* Co<sub>2</sub>NiSn<sub>4</sub> (space group R-3m), on the lattice of Co2AgSn4: r²SCAN mean distance to the nearest neighbour 2.629 Å, mean distance from the Ni site to its 8 nearest neighbours 2.687 Å
* Al<sub>2</sub>Cu<sub>3</sub> (space group I4/mmm), on the lattice of Pd3Al2: r²SCAN mean distance to the nearest neighbour 2.631 Å, mean distance from the Cu site to its 14 nearest neighbours 2.818 Å
* Mn2InP2 (space group Cmmm), on the lattice of Mn2InB2: PBEsol mean distance to the nearest neighbour 2.186 Å, mean distance from the P site to its 2 nearest neighbours 2.066 Å
* PdPtZr<sub>2</sub> (space group Cmmm), on the lattice of Ti2PtPd: r²SCAN mean distance to the nearest neighbour 2.770 Å, mean distance from the Zr site to its 12 nearest neighbours 2.786 Å
* Mg2Cd2Se3S (space group P1): r²SCAN mean distance to the nearest neighbour 2.554 Å, lattice constant b 6.760 Å, mean distance from S to its 4 nearest neighbours 2.498 Å
* ordered Mg<sub>0.2</sub>Cd<sub>0.4</sub>Hg<sub>0.4</sub>Se (space group I-4m2), -3.6% uniaxial strain along [110], other dimensions held: HSE06 mean distance to the nearest neighbour 2.609 Å, shortest distance from Se to its first shell of neighbours 2.554 Å, longest distance from Se to its first shell of neighbours 2.641 Å
* Au2HPS4 (space group P1), on the lattice of Ag2HPS4: PBEsol mean distance to the nearest neighbour 1.956 Å, mean distance from the Au site to its 4 nearest neighbours 2.641 Å
* ordered Mg<sub>0.5</sub>Zn<sub>0.5</sub>O (space group I4<sub>1</sub>/amd), on the lattice of MgNiO2: r²SCAN mean distance to the nearest neighbour 2.069 Å, mean distance from the Zn site to its 6 nearest neighbours 2.106 Å
* CaF<sub>6</sub>InV (space group P312), -2.25% uniaxial strain along [0001], other dimensions held: HSE06 mean distance to the nearest neighbour 2.075 Å, shortest distance from Ca to its first shell of neighbours 2.265 Å, longest distance from Ca to its first shell of neighbours 2.265 Å
* MgMoZn<sub>2</sub> (space group P4/mmm), on the lattice of MoAgZn2: r²SCAN mean distance to the nearest neighbour 2.700 Å, mean distance from the Mg site to its 12 nearest neighbours 2.794 Å
* In<sub>5</sub>Ni<sub>6</sub>Sn (space group R32), +2.25% shear strain between [0001] and [1-100]: r²SCAN mean distance to the nearest neighbour 2.552 Å, shortest distance from Sn to its first shell of neighbours 2.563 Å, longest distance from Sn to its first shell of neighbours 2.602 Å
* CdCu<sub>2</sub>O<sub>2</sub>Se<sub>2</sub>Sr<sub>2</sub> (space group I4/mmm), on the lattice of Sr2Cu2ZnO2Se2: r²SCAN mean distance to the nearest neighbour 2.363 Å, mean distance from the Cd site to its 4 nearest neighbours 2.025 Å
* hexagonal-diamond Ge, +3% shear strain between [0001] and [11-20]: r²SCAN mean distance to the nearest neighbour 2.444 Å, shortest distance from Ge to its first shell of neighbours 2.444 Å, longest distance from Ge to its first shell of neighbours 2.470 Å
* rock-salt TiN (space group Fm-3m), +2.4% shear strain between [001] and [110]: r²SCAN mean distance to the nearest neighbour 2.116 Å, shortest distance from N to its first shell of neighbours 2.116 Å, longest distance from N to its first shell of neighbours 2.116 Å
* Mn2Ru4Al3In3 (space group I4/mmm): r²SCAN (remark: doubtful: two programs disagree under PBEsol) mean distance to the nearest neighbour 2.645 Å, lattice constant a 4.508 Å, lattice constant c 18.07 Å
* wurtz-stannite CdCu<sub>2</sub>Se<sub>4</sub>Si, +2% uniaxial strain along [100], other dimensions held: HSE06 mean distance to the nearest neighbour 2.382 Å, shortest distance from Si to its first shell of neighbours 2.298 Å, longest distance from Si to its first shell of neighbours 2.304 Å
* Al<sub>4</sub>Ni (space group R-3m), on the lattice of AgAl4: r²SCAN mean distance to the nearest neighbour 2.657 Å, mean distance from the Ni site to its 12 nearest neighbours 2.693 Å
* Sb4AlP4As (space group I-4m2), on the lattice of In4AlP4As: r²SCAN mean distance to the nearest neighbour 2.503 Å, mean distance from the Sb site to its 4 nearest neighbours 2.605 Å
* CaCl<sub>2</sub>Hg (space group R-3m), +2.25% shear strain between [0001] and [11-20]: r²SCAN mean distance to the nearest neighbour 3.032 Å, shortest distance from Cl to its first shell of neighbours 2.738 Å, longest distance from Cl to its first shell of neighbours 2.740 Å
* CoH<sub>6</sub>La (space group R-3m), -1.5% biaxial strain in the (0001) plane, other dimensions held: r²SCAN mean distance to the nearest neighbour 1.633 Å, shortest distance from H to its first shell of neighbours 1.512 Å, longest distance from H to its first shell of neighbours 1.512 Å
* Sn5STe4 (space group C2/m), on the lattice of Pb5STe4: r²SCAN mean distance to the nearest neighbour 3.066 Å, mean distance from the Sn site to its 6 nearest neighbours 3.217 Å
* Sc3TiIn4 (space group I4/mmm), on the lattice of LuSc3In4: r²SCAN mean distance to the nearest neighbour 3.149 Å, mean distance from the Ti site to its 12 nearest neighbours 3.190 Å
* ordered Ba<sub>0.5</sub>Sr<sub>0.5</sub>CuSi (space group P-3m1), on the lattice of BaCaCu2Si2: r²SCAN mean distance to the nearest neighbour 2.679 Å, mean distance from the Sr site to its 12 nearest neighbours 3.237 Å
* Mg<sub>2</sub>NbO<sub>6</sub>Y (space group R3), on the lattice of Mg2ScNbO6: r²SCAN mean distance to the nearest neighbour 1.975 Å, mean distance from the Y site to its 6 nearest neighbours 2.253 Å
* Co<sub>2</sub>LiP<sub>2</sub> (space group I4/mmm), on the lattice of MgCo2P2: r²SCAN mean distance to the nearest neighbour 2.323 Å, mean distance from the Li site to its 16 nearest neighbours 2.891 Å
* BeS<sub>2</sub>Zn (space group P3m1), -3% uniaxial strain along [1-100], other dimensions held: r²SCAN mean distance to the nearest neighbour 2.146 Å, shortest distance from S to its first shell of neighbours 2.088 Å, longest distance from S to its first shell of neighbours 2.298 Å
* Hf<sub>4</sub>NO (space group Cmmm), on the lattice of Hf4CN: r²SCAN mean distance to the nearest neighbour 2.210 Å, mean distance from the O site to its 6 nearest neighbours 2.286 Å
* chalcopyrite AgInS<sub>2</sub>, -4.5% biaxial strain in the (001) plane, other dimensions held: r²SCAN mean distance to the nearest neighbour 2.433 Å, shortest distance from S to its first shell of neighbours 2.425 Å, longest distance from S to its first shell of neighbours 2.460 Å
* V3GaO6 (space group R3), on the lattice of ScV3O6: r²SCAN mean distance to the nearest neighbour 1.976 Å, mean distance from the Ga site to its 6 nearest neighbours 2.042 Å
* MoN<sub>2</sub> (space group P6<sub>3</sub>/mmc), +2.4% uniaxial strain along [11-20], other dimensions held: r²SCAN mean distance to the nearest neighbour 1.622 Å, shortest distance from N to its first shell of neighbours 1.387 Å, longest distance from N to its first shell of neighbours 1.387 Å
* ScTaO4 (space group C2/c), on the lattice of LuTaO4: PBEsol mean distance to the nearest neighbour 1.965 Å, mean distance from the Sc site to its 8 nearest neighbours 2.307 Å
* NbO<sub>4</sub>Tl (space group Pnc2), on the lattice of InNbO4: r²SCAN mean distance to the nearest neighbour 1.927 Å, mean distance from the Tl site to its 6 nearest neighbours 2.215 Å